First-principles data

Stillinger-Weber (force field) run on Cd1 Hg1 S3 Zn1 (P3m1), biaxially strained by +2% in the (0001) plane, cell otherwise fixed (remark: without LO-TO splitting) finished: highest zone-center phonon = 423 cm-1
LDA run on Al2 Co1 Cu1 (P4/mmm) (remark: without LO-TO splitting) finished: highest zone-center phonon = 383 cm-1